At the r²SCAN+rVV10 level, Yb substituting for Al at the 180° domain wall on (10-10) in wurtzite AlN (zigzag inversion domain wall IDB*, defect charge 0, one defect in every 185 Å² of wall plane) shows a shortest bond of Yb (at its best place at the wall) of 2.12 Å, a Bader charge of Yb (at its best place at the wall) of 1.92 e, a shortest bond of Yb (in its preferred domain) of 2.12 Å and a Bader charge of Yb (in its preferred domain) of 1.91 e.